{"formula": "F/C54-TiSi2(111) (Si-terminated, 17.6 preadsorbed Si/nm²)", "case": "cell cross-section 1.36 nm^2", "xc": "r2SCAN+rVV10//rev-vdW-DF2", "remark": "the same calculation in rev-vdW-DF2 missed its lab check on clean surfaces; the surface itself rearranges; the layer rearranges into a lower form than its reference; the layer has a lower arrangement that the search missed; the search may have missed a lower arrangement of the layer", "binding energy to the surface (negative if bound) [eV]": -5.51, "shift in adsorption energy vs. the clean surface (positive if weaker) [eV]": -0.66}
{"formula": "the Σ77 (8-23)[11-2] symmetric tilt grain boundary in fcc Ir", "xc": "LAK + Landauer transport", "remark": "the same calculation in r2SCAN missed its lab check", "specific resistance [fΩ m²]": 0.455, "mean electron reflection probability [%]": 47.7, "ballistic Landauer conductance per unit area [×10¹⁵ S/m²]": 1.049}
{"formula": "bare, unpassivated (10-10) GaN", "case": "C atom (in C4H12NSi; bonded to 3 H and N; one of 2 alike) of reacted SiMe3(NMe2) (split into C4H12NSi (on Ga and N) and CH3 (on Ga)), coverage 1.01 × 10¹⁴ cm⁻²", "xc": "PBEsol ΔSCF on r2SCAN+rVV10 geometries", "remark": "its lab check passed, but had no case like this; other products may be lower", "C 1s core ionization energy (relative to the vacuum level of the surface with no adsorbate, calibrated using one experimental peak) [eV]": 291.20}
{"formula": "W_6 cluster on the clean m-HfO2(-111) surface", "case": "no reaction with the surface", "xc": "r2SCAN+rVV10", "remark": "this method missed its lab check", "energy of the heaped or upright form less the flat-lying form [eV]": -1.36}
{"formula": "bare Ru(0001) surface", "case": "reaction [C5H14NSi]* + Ta(NMe2)5 → NMe2* + [C5H14NSi]Ta(NMe2)4* (Ta(NMe2)5 = pentakis(dimethylamido)tantalum) at a full inhibitor layer of (dimethylamino)trimethylsilane (bound by SiMe3(NMe2) → SiC5H14N* + ½ H2; 1.9 per nm²), less one molecule per cell,, simulation cell cross-section 1.57 nm²", "xc": "r2SCAN+rVV10", "remark": "not checked against measurements; from a constrained structure, not a true saddle", "E_TS − E(separated reactants) [eV]": 1.98, "barrier height measured from the adsorbed state [eV]": 3.44}
{"formula": "ScAl", "sg": "Pm-3m", "case": "Sc vacancy", "xc": "r2SCAN + defect scattering theory", "remark": "not checked against measurements", "specific residual resistivity (dilute limit) [μΩ cm per at.%]": 13.5}
{"formula": "isolated neutral Mn–As atom pair", "case": "most stable electronic state found", "xc": "scalar-relativistic r2SCAN", "splitting between the two lowest-energy electron configurations found (R = 1.2 Å) [eV]": 0.17, "splitting between the two lowest-energy electron configurations found (R = 1.3 Å) [eV]": 0.04, "splitting between the two lowest-energy electron configurations found (R = 1.4 Å) [eV]": 0.01, "splitting between the two lowest-energy electron configurations found (R = 1.5 Å) [eV]": 0.04, "splitting between the two lowest-energy electron configurations found (R = 1.6 Å) [eV]": 0.15, "splitting between the two lowest-energy electron configurations found (R = 1.8 Å) [eV]": 0.41}
{"formula": "amorphous mixed oxide of indium, gallium and zinc in the atomic proportions 2:1:1", "case": "O atom (bonded to 2 In, 1 Ga and 1 Zn; 3.84 Å from the defect) at interstitial H (charge -1; as H on metal; nearest metals In at 1.8 Å, Ga at 2.6 Å, Zn at 2.7 Å, Zn at 2.7 Å and In at 2.7 Å)", "xc": "r2SCAN meta-GGA", "remark": "such values missed their lab check; a learned potential made the glass; usually not the lowest form at this charge; includes a lasting rearrangement of the glass", "NQCC C_Q for ¹⁷O [MHz]": -2.09, "asymmetry parameter of the nuclear quadrupole interaction": 0.49}